Calculated properties

amorphous InGaZnO4, Zn atom (bonded to 4 O; 3.61 Å from the defect) at an O vacancy (charge 0; the missing O was bonded to 3 In and 1 Zn; nearest metals In at 1.3 Å, In at 2.1 Å, Zn at 2.2 Å, In at 2.9 Å and Ga at 3.0 Å) by DFT-r2SCAN (remark: not checked against measurements; a learned potential made the glass; with the core hole its sign may differ) -> ΔE$_B$(Zn 1s, initial state) with respect to the pristine-film Zn average 0.61 eV, ΔE$_B$(Zn 1s, initial state) with respect to the same site in the defect-free cell 0.22 eV
non-crystalline In–Ga–Zn oxide with [In]:[Ga]:[Zn] = 2:1:2, Ga atom (bonded to 4 O; 3.94 Å from the defect) at an O vacancy holding one H (charge +1; as H on metal; the missing O was bonded to 2 In and 2 Zn; nearest metals Zn at 1.8 Å, Zn at 1.9 Å, In at 2.2 Å, In at 2.6 Å and Ga at 3.4 Å) by LAK on r2SCAN geometries (remark: such values missed their lab check; a learned potential made the glass) -> C_Q(⁷¹Ga) -9.1 MHz
quartz (silicon(IV) oxide) [P3$_2$21, no. 154], nearest-neighbor F$_\text{i}$–F$_\text{O}$ pair, charge -1, spin 1/2, about C1 symmetry, nucleus: O with 2 Si at 1.60 to 1.65 Å, 1.65 Å from the atom with the most spin by DD-PBE0 on HSE06 geometries (remark: this charge is never the stable one) -> isotropic ¹⁷O hyperfine constant A$_{iso}$ -62.2 MHz, ¹⁷O dipolar hyperfine coupling T (A∥ = a$_{iso}$ + 2T) -15.9 MHz, e²qQ/h for ¹⁷O -4.65 MHz, N↑ − N↓ in the atom's Voronoi cell 0.095 electrons
gaseous Zr(C8H14NO2)2(OtBu)2 (C8H14NO2 has SMILES CC1(C)COC(C(C)(C)[O-])=N1), from the crystal with space group P21/c, 4 formula units per primitive cell, an ordered model of a disordered crystal by rev-vdW-DF2 -> total dipole moment 4.44 D, mean distance between bonded zirconium and oxygen atoms 2.023 angstrom, mean distance between bonded zirconium and nitrogen atoms 2.422 angstrom
Si(001)-(2×1) with all other surface sites capped by H, reaction AsH2C(CH3)3(g) → AsHC(CH3)3* + H* (dissociative adsorption) at neighbouring atoms of two dimers in one row (bare Si and bare Si), periodic surface cell, 2.36 nm² by r2SCAN+rVV10 -> change in zero-point energy on adsorption, before reaction 0.02 eV, zero-point vibrational contribution to the energy of reaction, with the separated reactants as the zero of energy and the product as the final state 0.02 eV
reaction [VO$_2$(H$_2$O)$_4$]⁺ + C$_6$H$_6$O$_2$ ⇌ [VO(C$_6$H$_5$O$_2$)(OH)(H$_2$O)$_2$]⁺ + 2 H$_2$O in water, ligand, in any protonation state: catecholate by PBE0-D3(BJ)/SMD//B3LYP-D4 with 12 explicit outer waters (remark: not checked against measurements, and ωB97M-V/SMD's mean absolute error on binding constants is 1.8 log units) -> log K$_{eq}$ at 25 °C 4.2
the reaction cyclo[C(CH2CH3)(SiH2)CHCHCHCH]* → (EtCp)* + SiH2* on Ru/Si-terminated CsCl-type RuSi(110) by harmonic transition-state theory on optB88-vdW//rev-vdW-DF2 (remark: the same calculation in rev-vdW-DF2 missed its lab check on barriers) -> 200 °C forward rate constant, log10(k/s⁻¹) 5.1, 300 °C forward rate constant, log10(k/s⁻¹) 6.8, 400 °C forward rate constant, log10(k/s⁻¹) 8.0, base-10 logarithm of the per-site reverse rate constant in s⁻¹ at 300 °C and unit coverages 8.0
SiHF$_3$_ads → SiF$_3$_ads + H_ads on silicon-terminated TiSi$_2$(111) with the C54 structure by rev-vdW-DF2 (remark: this method missed its lab check; a pose with a barely broken bond is lower; DFT didn't follow the whole path) -> activation energy from the adsorbed reactant 0.22 eV
bare (111) face of copper, reaction RuO4 → RuO3* + O* at a full inhibitor layer of hexafluoroacetylacetone (enol) (bound by Hhfac → C5HO2F6* + ½ H2; 2.7 per nm²), less one molecule per cell,, simulation cell cross-section 1.48 nm² by r2SCAN+rVV10 (remark: not checked against measurements; the inhibitors move aside, over an unknown barrier) -> energy change of reaction from isolated reactants to adsorbed products -3.27 eV
HfO2 [Pca21], interstitial Ag by DFT-r2SCAN -> QTAIM charge of the Ag atom with the defect in the +3 charge state 1.05 e, QTAIM charge of the Ag atom with the defect in the +2 charge state 0.82 e, QTAIM charge of the Ag atom with the defect in the +1 charge state 0.53 e, QTAIM charge of the Ag atom with the defect in the -1 charge state -0.25 e
the reaction CH3C(CH2)C(CH3)CH2O* + O* → CH3C(CH2)C(CH3)CHO* + OH* on Ru(10-15) by harmonic transition-state theory on optB88-vdW//rev-vdW-DF2 (remark: the same calculation in rev-vdW-DF2 missed its lab check on barriers) -> log10 of the forward reaction rate per site in s⁻¹ at unit coverages and 200 °C -5.4, log10 of the forward reaction rate per site in s⁻¹ at unit coverages and 300 °C -2.3, log10 of the forward reaction rate per site in s⁻¹ at unit coverages and 400 °C -0.1, base-10 logarithm of the per-site reverse rate constant in s⁻¹ at 300 °C and unit coverages -5.8
F interstitial in amorphous Ga$_2$O$_3$, charge state -1, F⁻ ion bound to Ga (1.86 Å) and Ga (2.23 Å) by DFT-r2SCAN (remark: a learned potential made the glass) -> highest harmonic frequency from a partial Hessian of the defect atoms only 478 cm⁻¹, Bader charge on that F atom -0.80 e
diffusion of the Rh vacancy along the Σ3 (111)[1-10] symmetric tilt grain boundary in CsCl-type RhAl by RPBE (remark: not checked against measurements) -> migration barrier along [1$\bar{1}$0] 1.78 eV, migration barrier along [11$\bar{2}$] 1.78 eV, lowest activation energy for migration along the boundary minus that in the bulk -1.42 eV, migration barrier in the easiest direction minus the bulk's, plus the segregation energy -1.57 eV
bare GaAs(110), O atom (bonded to C, and to Ga of the surface) of intact adsorbed acetic acid, coverage 0.74 per nm² by r2SCAN ΔSCF on r2SCAN+rVV10 geometries (remark: not checked against measurements) -> O 1s XPS shift due to initial-state effects, relative to C-bound O in AcOH vapor 2.01 eV
bare α-Al$_2$O$_3$ (0001) substrate, Zn atom (in C2H5Zn; bonded to C, and to 3 O of the surface) of reacted ZnEt2 (split into C2H5Zn (on O) and C2H5 (on Al)), surface coverage 0.73 nm⁻² by PBEsol ΔSCF on r2SCAN+rVV10 geometries (remark: not checked against measurements; other products may be lower) -> core-level Zn 2p3/2 binding-energy shift (relative to Zn bonded to 2 C in gaseous ZnEt2) -1.76 eV
Si(110)/SiO$_2$/HfO$_2$ stack, O atom (bonded to 1 Si at 1.62 Å and 1 Hf at 1.95 Å with an angle of 143°; 2.0 Å into the amorphous SiO2 from the SiO2/HfO2 interface nearest the channel's upper face) in a stack by HSE06 ΔSCF (remark: atoms' shifts narrowly missed their lab check; one small model of the interface) -> O 1s binding energy shift with respect to the average peak position within the amorphous SiO$_2$ on the upper surface of the channel -1.04 eV
asymmetric 51.7° grain boundary (6 -8 5)/(2 0 -1) (Σ25) in bcc Mo by DFT-PBEsol (remark: not checked against measurements) -> grain boundary formation energy 1.97 J/m²
Ta [Im-3m], in tension along [221], other stresses relaxed by DFT-r2SCAN (remark: this method missed its lab check; in r2SCAN an instability sets in before the peak) -> ideal tensile strength (ITS, first local maximum in true stress) 26.6 GPa, ideal strength to Young's modulus ratio 0.141
amorphous In-Ga-Zn oxide (In:Ga:Zn = 4:2:3), Ga atom (bonded to 4 O at 1.83 to 1.89 Å), defect-free, quenched sample 2 by DFT-r2SCAN (remark: such values missed their lab check; a learned potential made the glass) -> C_Q(⁷¹Ga) -15.4 MHz, EFG tensor asymmetry 0.55
non-crystalline In–Ga–Zn oxide with [In]:[Ga]:[Zn] = 10:1:1, In atom (bonded to 5 O; to 6 O without the defect; 2.40 Å from the defect) at an O vacancy (charge +2; the missing O was bonded to 3 In; nearest metals In at 2.4 Å, In at 2.6 Å, In at 2.9 Å, In at 2.9 Å and Zn at 3.2 Å) by DFT-r2SCAN (remark: such values missed their lab check, which had only other elements; a learned potential made the glass) -> nuclear quadrupole interaction constant C_Q(¹¹⁵In) -185 MHz, EFG tensor asymmetry 0.46
gas-phase formation of SiH$_2$ClCH$_2$CH$_3$ and Zn(C$_2$H$_5$)Cl from SiH$_2$Cl$_2$ and Zn(C$_2$H$_5$)$_2$ via ligand exchange by r2SCAN-D4//ωB97X-D3(BJ) (remark: not checked against measurements) -> Δ‡H at 298 K (singlet PES, referenced to separated reactants) 69.0 kJ/mol